compound; space group; system; method; remark; result
4H-carborundum; -; biaxially strained by -1.6% in the (0001) plane; GGA-PBE; -; "E_strained − E_unstrained 10.20 meV/atom; mean in-plane normal stress in the tension-positive convention -9.949 GPa"
ordered In0.5Ga0.5As0.5Sb0.5; Pmm2, no. 25; +3% (001) biaxial strain, out-of-plane dimension fixed; LAK; -; "E_strained − E_unstrained 16.80 meV/atom; mean in-plane normal stress in the tension-positive convention 2.753 GPa"
ordered Si0.5Ge0.5; R-3m, no. 166; +3% strain along [11-20], no Poisson relaxation; GFN1-xTB (tight binding); -; "E_strained − E_unstrained 8.264 meV/atom; longitudinal stress in uniaxial tension (+) or compression (−) 3.670 GPa"
WCrGe2Si2; Amm2, no. 38; biaxially strained by +1% in the (001) plane; GGA-PBE; -; "E_strained − E_unstrained 3.261 meV/atom; mean in-plane normal stress in the tension-positive convention 3.873 GPa"
Ge2Y2Te5; P-3m1, no. 164; biaxially strained by -1.5% in the (0001) plane; rev-vdW-DF2; -; "E_strained − E_unstrained 3.381 meV/atom; mean in-plane normal stress in the tension-positive convention -1.217 GPa"
ordered GaP0.5As0.25Sb0.25; Cm, no. 8; applied [100]–[010] shear of +0.75%; PET-MAD-S 1.6 (machine-learned potential); -; "E_strained − E_unstrained 0.152 meV/atom; shear stress τ 0.265 GPa"
Pt2Cu3Al5; P4/mmm, no. 123; biaxially strained by -0.75% in the (001) plane; EAM (force field); doubtful: it relaxed to a cell whose proportions differ from the given one's by over 8%; "E_strained − E_unstrained 0.536 meV/atom; mean in-plane normal stress in the tension-positive convention -0.744 GPa"
ordered W0.875Mo0.125; P-4m2, no. 115; uniaxially strained by +1.5% along [110]; EAM (force field); -; "E_strained − E_unstrained 3.727 meV/atom; longitudinal stress in uniaxial tension (+) or compression (−) 4.830 GPa"
ordered Ge0.5SiSn0.5C; P3m1, no. 156; uniaxially strained by +0.8% along [11-20]; SevenNet-0 (machine-learned potential); -; "E_strained − E_unstrained 0.403 meV/atom; longitudinal stress in uniaxial tension (+) or compression (−) 1.036 GPa"
VW4Ge3Si7; Cm, no. 8; biaxially strained by -3.6% in the (100) plane; PET-OMat-S (machine-learned potential); -; "E_strained − E_unstrained 57.34 meV/atom; mean in-plane normal stress in the tension-positive convention -19.50 GPa"
Ag3AuCu2Sn2; Amm2, no. 38; -2.25% (001) biaxial strain, out-of-plane dimension fixed; GGA-PBE; doubtful; E_strained − E_unstrained 11.23 meV/atom
Ni2Ag3Cu2Ga; Pmmm, no. 47; biaxially strained by -3% in the (001) plane; SCAN; doubtful: it includes the strain energy of another functional's geometry; E_strained − E_unstrained 0.883 meV/atom